Computed values

At the r2SCAN meta-GGA level, MnNiP [P21/m] shows a net magnetic moment of 0.00 μB/atom.
According to r2SCAN meta-GGA, KMnO4 [Pnma] has an electron density of states mass of 11 m_e, an effective density of conduction states at 300 K of 9.5e+20 per cm³, a distance to the next conduction band of 0.00 eV, a hole mass of 5.7 m_e, a hole density of states mass of 10 m_e and an effective density of valence states at 300 K of 8.4e+20 per cm³.
According to r2SCAN+rVV10, Yb4Bi3 [I-43d] has a formation energy of -1.07 eV/atom.
At the r2SCAN meta-GGA level, BaNiGa [P21/c] shows a resistivity times mean free path along worst axis of 42.0 ×10⁻¹⁶ Ω m².
At the r2SCAN+rVV10 level, K2TlUS4 [P2/m] shows a mean electron effective mass of 30.00 m_e.
According to r2SCAN meta-GGA, La2Cu4ZnGa3 [P-4m2] has a mean Bader basin volume (La) of 22.0 Å³, a mean Bader basin volume (Cu) of 16.8 Å³, a mean Bader basin volume (Zn) of 16.4 Å³ and a mean Bader basin volume (Ga) of 18.3 Å³.
At the r2SCAN meta-GGA level, FeIr2Al4 [R-3m] shows a states at the Fermi level per eV per atom of its element (Fe 3d) of 0.96, a states at the Fermi level per eV per atom of its element (Ir 5d) of 0.26 and a states at the Fermi level per eV per atom of its element (Al 3p) of 0.17.
According to r2SCAN meta-GGA, LaMg3Pd [P21/m] has an interband ε2 (0.5 eV) of 80, an interband ε2 (0.75 eV) of 62, an interband ε2 (1 eV) of 51, an interband ε2 (1.25 eV) of 34, an interband ε2 (1.5 eV) of 26 and an interband ε2 (2 eV) of 15.